Computed values

The recoil ejection of F from the surface of H-covered Si(111) (one H on each first-layer Si) after incorporating 0.9 HF units per nm² of surface (outermost F coordinated to 1 Si of the surface, kicked straight out along the normal, lateral cell area 1.15 nm², 0 K) was studied in r2SCAN molecular dynamics (remark: this method missed its lab check on differences between elements' cohesive energies), where its threshold recoil energy equals 6.54 eV and its ratio of the threshold recoil energy to the frozen-atom removal energy equals 1.12.